At the HSE06 hybrid DFT level, Hf substituting for Si close to the interface of SiO2 with the polar 4H-SiC surfaces (2.5 Å into the amorphous SiO2 from interface 2, the C face, (000-1), of 4H-SiC against SiO2, at a site bonded to 1 C + 3 O) (remark: one site in one model; a metastable level; includes a wider rearrangement of the stack; its rebonding leaves an atom further out short of a bond; this method missed its lab check) shows a thermodynamic charge-state transition energy (0/-1) measured from the valence band top of amorphous SiO2 of 3.58 eV and a (0/-1) charge transition level below the CBM of amorphous SiO2 of 3.89 eV.